{"compound": "TiCo2Se3", "space_group": "P21/m", "system": "sheet, 1 layer", "method": "DFT (r2SCAN)", "remark": "doubtful: it includes the strain energy of another functional's geometry", "E_f [eV per atom]": -0.67}
{"compound": "InAl4AsSb2P2", "space_group": "Imm2", "method": "DFT (PBEsol)", "E_f [eV per atom]": -0.27}
{"compound": "triclinic In6Ga2NAs7", "space_group": "P1", "method": "DFT (r2SCAN)", "E_f [eV per atom]": -0.16}
{"compound": "rhombohedral sodium yttrium chloride Na3YCl6", "space_group": "R-3", "method": "DFT (r2SCAN)", "E_f [eV per atom]": -2.31}
{"compound": "tetragonal intermetallic TiAu3Zn2", "space_group": "P4/mmm", "method": "hybrid DFT (HSE06)", "remark": "doubtful: it includes the strain energy of another functional's geometry", "E_f [eV per atom]": -0.33}
{"compound": "W6Se3S", "space_group": "Amm2", "method": "PET-OMat-S (machine-learned potential)", "remark": "doubtful: it includes the strain energy of another functional's geometry", "E_f [eV per atom]": 0.12}
{"compound": "rhombohedral intermetallic Ag3Cu2", "space_group": "R-3m", "method": "r²SCAN+D4", "E_f [eV per atom]": 0.11}
{"compound": "triclinic SrCaAs2P4", "space_group": "P1", "method": "r²SCAN+D3(BJ)", "remark": "doubtful: it includes the strain energy of another functional's geometry", "E_f [eV per atom]": -0.72}
{"compound": "tetragonal Zn4SeSTe2", "space_group": "I-4", "method": "PET-MAD-S 1.6+D3(BJ) (machine-learned potential)", "E_f [eV per atom]": -0.74}
{"compound": "orthorhombic Ca4H2F2Br3Cl", "space_group": "Fmm2", "method": "HSE06+D3(BJ)", "E_f [eV per atom]": -2.51}
{"compound": "ZrNbMn2", "space_group": "Fm-3m", "method": "DFT-LDA", "remark": "doubtful: it includes the strain energy of another functional's geometry", "E_f [eV per atom]": -0.08}
{"compound": "tetragonal Tl4CdHgSi2Te8", "space_group": "P-42m", "method": "optPBE-vdW", "remark": "doubtful: it includes the strain energy of another functional's geometry", "E_f [eV per atom]": -0.23}